1. CdSnS2 (C2/m, monoclinic), biaxially strained by +1.2% in the (001) plane: DFT-r2SCAN longest distance from Sn to its first shell of neighbours 2.920 Å, strain normal to the (001) plane -1.115 %
2. Sn5Ge4Si (Imm2), at 4 GPa: DFT-r2SCAN longest distance from Sn to its first shell of neighbours 2.724 Å, change in volume -6.106 %
3. HfSnO4 (Cmmm), -4.5% biaxial strain in the (001) plane: DFT-r2SCAN longest distance from Sn to its first shell of neighbours 2.074 Å, strain normal to the (001) plane 3.477 %
4. SnPb3F4Br4 (Cm, monoclinic), +1.6% [010] uniaxial strain: rVV10 longest distance from Sn to its first shell of neighbours 2.364 Å, mean transverse strain -0.563 %
5. NaSnBr3 (Cmc21, orthorhombic), biaxially strained by +1.5% in the (010) plane: r²SCAN+rVV10 longest distance from Sn to its first shell of neighbours 3.283 Å, strain normal to the (010) plane -1.394 %
6. SnBr2 (C2/m), at 8 GPa: r²SCAN+rVV10 longest distance from Sn to its first shell of neighbours 2.916 Å, change in volume -18.33 %
7. Si4GeSn3 (Cm, monoclinic), -1% [100] uniaxial strain: DFT-r2SCAN longest distance from Sn to its first shell of neighbours 2.726 Å, mean transverse strain 0.218 %
8. In2SnTeO8 (Cmmm, orthorhombic), at p = 6 GPa: DFT-HSE06 longest distance from Sn to its first shell of neighbours 2.127 Å, change in volume -3.140 %
9. HfSn2PtS8 (C2/m, monoclinic), biaxially strained by +1.5% in the (100) plane: DFT-HSE06 longest distance from Sn to its first shell of neighbours 2.602 Å, strain normal to the (100) plane -1.273 %
10. Cd2Sn2As2BiSb (C2), at 0.5 GPa: DFT-r2SCAN longest distance from Sn to its first shell of neighbours 2.874 Å, change in volume -1.091 %
11. SnSi4Ge2C (Cm, monoclinic), biaxially strained by -1.5% in the (001) plane: DFT-r2SCAN longest distance from Sn to its first shell of neighbours 2.623 Å, strain normal to the (001) plane 1.405 %
12. CoAu2CuSn2 (Immm, orthorhombic), -0.75% [100] uniaxial strain: DFT-PBEsol (remark: not the ground state) longest distance from Sn to its first shell of neighbours 2.849 Å, mean transverse strain 0.273 %
13. HfSn2 (Cmcm, orthorhombic), biaxially strained by -2.25% in the (001) plane: DFT-r2SCAN longest distance from Sn to its first shell of neighbours 3.551 Å, strain normal to the (001) plane 2.209 %
14. In2SnBi2 (C2/m, monoclinic), biaxially strained by +0.5% in the (100) plane: DFT-r2SCAN longest distance from Sn to its first shell of neighbours 3.868 Å, strain normal to the (100) plane -0.556 %
15. SnGeO4 (Pmmm), +3% uniaxial strain along [100]: DFT-HSE06 longest distance from Sn to its first shell of neighbours 2.057 Å, mean transverse strain -1.062 %
16. SnSi3 (Pmmn, orthorhombic): DFT-HSE06 longest distance from Sn to its first shell of neighbours 2.602 Å
17. Ag5Sn (C2, monoclinic), biaxially strained by -2% in the (100) plane: DFT-r2SCAN longest distance from Sn to its first shell of neighbours 3.007 Å, strain normal to the (100) plane 2.672 %
18. alpha-SnS (Pnma, orthorhombic): DFT-r2SCAN longest distance from Sn to its first shell of neighbours 2.644 Å
19. BaAg2SnS4 (I222, orthorhombic), -2.4% [010] uniaxial strain: DFT-HSE06 longest distance from Sn to its first shell of neighbours 2.394 Å, mean transverse strain 0.770 %
20. PbSnSeS (Pmm2, orthorhombic), biaxially strained by +2% in the (100) plane: DFT-r2SCAN longest distance from Sn to its first shell of neighbours 3.386 Å, strain normal to the (100) plane -1.333 %
21. Sc6Sn2SiTe3 (C2/m, monoclinic), at p = 1.5 GPa: DFT-r2SCAN longest distance from Sn to its first shell of neighbours 2.869 Å, change in volume -2.208 %
22. Cu2CdSnS2Te2 (Fmm2, orthorhombic), at p = 1 GPa: DFT-r2SCAN longest distance from Sn to its first shell of neighbours 2.733 Å, change in volume -1.660 %
23. SrCaRh4Sn4 (Cmmm): DFT-r2SCAN longest distance from Sn to its first shell of neighbours 2.949 Å
24. SnGe3S4 (Pm, monoclinic), biaxially strained by +2.4% in the (001) plane: r²SCAN+rVV10 longest distance from Sn to its first shell of neighbours 2.642 Å, strain normal to the (001) plane -1.446 %